DFT-HSE06 predicts that NiVSi3 (P2/m, monoclinic) (on the lattice of HfNiSi3) has a mean density of states in a window of roughly ±0.2 eV centred on E_F of 0.254 states/eV per atom, a DOS spin polarization near E_F of 16.55 % and a maximum site-projected spin moment of 2.272 Bohr magnetons.
MS1 gives Ru8Ge (I4/mmm, tetragonal) a mean density of states in a window of roughly ±0.2 eV centred on E_F of 0.813 states/eV per atom.